Calculated properties

CsLiZnSe2 [I-4m2] by LDA -> E_f -1.2 eV/atom
Sn2GeS3Se3 [P3m1] by r2SCAN+D3(BJ)-ATM -> E_f -0.4 eV/atom
rock-salt InN [Fm-3m], +3% uniaxial strain along [110] by r2SCAN+SOC -> strain energy 9.365 meV/atom, uniaxial tensile stress (negative in compression) 7.715 GPa
Sc2AlN3 [Immm], +3.6% axial strain in the [010] direction by HSE06 -> calculated minimum vertical band gap 2.953 eV, strain energy 11.08 meV/atom, uniaxial tensile stress (negative in compression) 9.071 GPa
SrSnHgO2Br2 [Cm] by HSE06 -> calculated bandgap 3.1 eV
Sn3S5Se [P31m], biaxially strained by +0.75% in the (0001) plane by r2SCAN+D3(BJ) -> calculated minimum vertical band gap 1.754 eV
K2Li2STe [P4mm] by HSE06 -> volume 26 A^3/atom
CdSb2 [I4122] by HSE06 -> calculated minimum vertical band gap 0.675 eV